Simulation summary

| formula | symmetry | theory | width of the fully spin-polarized energy window below the VBM [eV] | conduction band edge splitting ΔEc between spin channels [eV] |
|---|---|---|---|---|
| In3UI7 | P1 | r2SCAN+U | 0.01 | 1.22 |
| TaVF6 | R-3m | r2SCAN+U | 1.04 | 0.50 |
| CsRu(NH3)6(ClO4)2Cl2 | R-3 | r2SCAN+rVV10 | 0.45 | 2.95 |
| KU(PO4)2 | R-3 | r2SCAN+U | 0.18 | 0.15 |
| Na2PbUCl8 | P2/m | r2SCAN+U | 0.04 | 1.06 |
| CuC4N10H10Br2 | P-1 | r2SCAN+rVV10 | 0.11 | 2.08 |
| CsFeInF6 | C2 | r2SCAN+U | 1.95 | 0.12 |
| C26H36MnN2O14 | P-1 | r2SCAN+rVV10 | 1.53 | 0.00 |
| Sr6AmO8 | Fm-3m | DFT-r2SCAN | 1.66 | 1.71 |
| Ra2PuSnO6 | Fm-3m | r2SCAN+U | 1.04 | 1.14 |
| Cu2Mo(NH3)4(CN)8 | Fdd2 | r2SCAN+rVV10 | 0.05 | 1.47 |
| CaPaMo2O8 | I-4 | r2SCAN+U | 2.05 | 0.46 |
| Ba2MoF8 | C2/m | r2SCAN+U | 1.84 | 1.13 |
| RbTlPuCl6 | Cc | r2SCAN+U | 0.31 | 1.08 |
| C20H22CuN4O8 | P-1 | r2SCAN+rVV10 | 0.00 | 1.04 |
| K4Pu3SbS8 | R-3m | r2SCAN+rVV10 | 0.98 | 0.57 |